r²SCAN gives ZrMn₂ (I4/mmm) (same cell size and shape as VMn₂) a frequency of the lowest Γ-point optical mode (negative values denote imaginary frequencies) of 209.5 cm^-1.

r²SCAN+rVV10 predicts that LaIrRh (Imma) has a V/N of 19 Å³ per atom.

HSE06 predicts that Ba₂Cu (P3̄m1) has a calculated bandgap of 0.0 eV.

N12 predicts that HgPbS₂ (P4̄m2) (at 1.5 GPa) has a V/N of 29 Å³ per atom.

r²SCAN predicts that Ba₅In (P4/mmm) has a density of electronic states g(E) within roughly 0.2 eV on either side of the Fermi level of 1.426 states/eV per atom.

PBEsol gives In₂Ga₅As₆Sb (R3m) (remark: without LO-TO splitting) a highest-frequency Γ mode without LO–TO splitting of 259 cm^-1.

PET-OMat-S+D3(BJ) (machine-learned potential) predicts that LaInSe₃ (Pnma) has a B_0 of 53 GPa.

optPBE-vdW gives GeSb4Se7 (P-3m1) (+3% shear strain between [1-100] and [0001]) (remark: without LO-TO splitting) a highest-frequency Γ mode without LO–TO splitting of 199 cm^-1.

PET-OMat-S+D3(BJ) (machine-learned potential) gives MgHg₆Se₆Te (R3m) a frequency of the lowest Γ-point optical mode (negative values denote imaginary frequencies) of 12.64 cm^-1, an average κ_L at room temperature of 0.599 W/m-K, a lattice thermal conductivity perpendicular to the c axis at room temperature of 0.628 W/m-K, a κ_ph ∥ c at room temperature of 0.539 W/m-K and an average κ_L at room temperature (isotopically pure) of 0.600 W/m-K.

PBEsol predicts that CaMg6Y (P4/mmm) has an E_f of -0.1 eV per atom.

HSE06 predicts that AgGa2AsTe2 (I-4m2) has a calculated minimum vertical band gap of 0.685 eV.

rMS-RPBEl gives WRu₃Co₂ (P6̄m2) a density of electronic states g(E) within roughly 0.2 eV on either side of the Fermi level of 0.942 states/eV per atom, a spin polarization near the Fermi level of 3.38 % and a highest spin moment of any atom of 1.399 Bohr magnetons.